| Formula | Space group | Functional | V/N [Å^3/atom] |
|---|---|---|---|
| Hf3RuN4 | Cmmm | r²SCAN | 11 |
| GaAlBN3 | Imm2 | r²SCAN | 9 |